DFT results

Task: estimate the HSE06 with r²SCAN's spin-orbit shift result for InOCl/PtSSe bilayer.
Answer: computed lower sheet's gap 2.11 eV and computed upper sheet's gap 4.25 eV

Q: What does r²SCAN+rVV10 give for I4/mcm Mo2B(001) on Pnma YScO3(001), fit 2?
A: The shortest distance across is 2.02 Å and the interface dipole is 2.46 eV.

Task: estimate the r²SCAN+rVV10 result for c-BN(110) on tetragonal BiOF(001).
Answer: work of separation 1.13 J/m², shortest distance across 1.57 Å and interface dipole 1.96 eV

Q: What does r²SCAN+rVV10 give for fcc Al(100) on rhombohedral AgInO2(01-12)?
A: The shortest distance across is 1.74 Å and the interface dipole is 0.0375 eV.